Computed values

* orthorhombic Mg2GeSiN4 (Pmn2_1): r2SCAN meta-GGA lattice thermal conductivity along the a axis at room temperature from the Boltzmann transport equation with r2SCAN 74.91 W/mK, phonon thermal conductivity along b at room temperature from r²SCAN Boltzmann transport calculations 44.97 W/mK, lattice thermal conductivity along the c axis at room temperature (BTE, r2SCAN) 70.40 W/mK, phonon MFP at 50% of cumulative κL at room temperature from the Boltzmann transport equation with r2SCAN 250.1 nm, κL (avg., isotopically pure, 300 K, r2SCAN-BTE) 68.76 W/mK, 4ph scattering rate Γ_4ph normalised by the total rate for heat-carrying modes at room temperature (BTE with r2SCAN force constants) 1.7 %
* tetragonal SnHgTl2S4 (I-42m): r2SCAN+rVV10 crystallographic density Dx 6.98 g/cc, ΔE vs. competing phases 15 meV atom⁻¹, E_coh 3.09 eV per atom [observed: density 6.876 g/cm³ (tetragonal, calculated from X-ray cell)]
* O3-NaTiO2 (R-3m): r2SCAN meta-GGA (remark: the magnetic order is undecided) highest magnetic moment on any atom 0.67 μ_B, saturation magnetization 0.00 T, absolute spin polarisation at the Fermi level 0.00 %, lowest energy among non-FM spin configurations, referenced to FM -2 meV per magnetic atom
* monoclinic NaSiS2 (P2/m): HSE06 hybrid DFT theoretical energy band gap 2.75 eV
* monoclinic La6N5(021) (C2/m): r2SCAN meta-GGA electron work function 2.58 eV
* hexagonal TiO (P-62m): r2SCAN meta-GGA ρph(300 K) along the best-conducting direction (r2SCAN, SOC-corrected where applicable) 23.80 micro-ohm cm
* monoclinic Ba3B2S6 (C2/c): HSE06 hybrid DFT theoretical energy band gap 3.11 eV
* Ba3Ti2O7 (I4/mmm): r2SCAN meta-GGA crystallographic density Dx 6.01 g/cc, ΔE vs. competing phases 7 meV atom⁻¹, E_coh 6.28 eV per atom
* Rb2SbB3O8 (P21/c): r2SCANh, of the electrons alone, at long wavelengths birefringence 0.055, real part of the refractive index 1.630
* rhombohedral In2BaI6 (R3): r2SCAN+rVV10 bulk modulus B 9 GPa
* orthorhombic Sn5Sr3(111) (Cmcm): r2SCAN meta-GGA electron work function 2.93 eV
* orthorhombic PbPrNa(101) (Pnma): r2SCAN meta-GGA surface energy γ 0.74 J/m^2